Calculated properties

LAK on r2SCAN geometries gives a Zn atom (with a share of the trapped electrons; neighbours O at 1.88, 2.14 and 2.14 Å; nearest metal In at 2.60 Å; 3.89 Å from the defect) at an O vacancy holding one H (charge -1; as H on metal; the missing O was bonded to 1 In and 2 Ga; nearest metals Ga at 1.6 Å, In at 2.3 Å, Ga at 2.6 Å, Zn at 3.5 Å and Ga at 3.5 Å) in reduced-density amorphous InGaZnO4 (ρ = 5.53 g cm⁻³) (remark: such values missed their lab check; a learned potential made the glass; metals trap two of the electrons, and in HSE06 such forms are almost never as stable as charge +1; includes a lasting rearrangement of the glass) a C_Q(⁶⁷Zn) of -30.6 MHz and an EFG asymmetry parameter η of 0.20.